Within r²SCAN+rVV10, the (010) surface of antipolar orthorhombic (Pbca) ZrO2 (long axis a, with water at a chemical potential of -1.5 eV from a free molecule's energy at 0 K, lowest termination found) (remark: this method missed its lab check) is found to have a surface energy of 1.48 J/m².